Formula; Space group; Functional; R at λ = 450 nm [%]; R at λ = 550 nm [%]; R at λ = 633 nm [%]; R at λ = 650 nm [%]
AlIn5; I4/mcm, No. 140; r2SCAN meta-GGA; 88; 87; 86; 87
MoRu2; C2/m, No. 12; r2SCAN meta-GGA; 65; 64; 65; 66
Ba2La3Se6; C2/m, No. 12; r²SCAN+rVV10; 21; 15; 13; 13
In6LaNi3; Pmmn, No. 59; r2SCAN meta-GGA; 52; 53; 54; 55
CaAlGe; Pnma; r2SCAN meta-GGA; 51; 47; 47; 48
La5NSb2Se; P4/mmm, No. 123; r²SCAN+rVV10; 31; 27; 25; 24
CuO3Ru; Im-3, No. 204; r²SCAN+U; 31; 27; 27; 27
Mg4Zn3; P6/mmm, No. 191; r2SCAN meta-GGA; 83; 86; 84; 83
Ag5Pd6Te; Immm, No. 71; r2SCAN meta-GGA; 51; 57; 62; 62
C2SbSnV4; P-6m2, No. 187; r2SCAN meta-GGA; 44; 49; 53; 53
Ni4PtSc; F-43m, No. 216; r2SCAN meta-GGA; 56; 58; 63; 64
V3Mn2; P4/mmm; r2SCAN meta-GGA; 50; 51; 50; 50